Computed values

At the r²SCAN level, ScB<sub>2</sub>N<sub>3</sub> (Amm2) shows an electron effective mass m* of 0.73 m_0.

According to HLE17, MgCdZn<sub>4</sub>S<sub>6</sub> (P3m1) has an electron effective mass m* of 0.26 m_0.

According to PBEsol, Ca2TiSnO6 (Fm-3m) (remark: doubtful) has an electron effective mass m* of 2.07 m_0.

At the PBEsol level, MgCd<sub>3</sub>Te<sub>4</sub> (P-4m2) (on the lattice of MgZn3Te4) shows an electron effective mass m* of 0.11 m_0.